According to HSE, rhombohedral TlGaB2O6 in No. 148 has a theoretical band gap of 3.60 eV.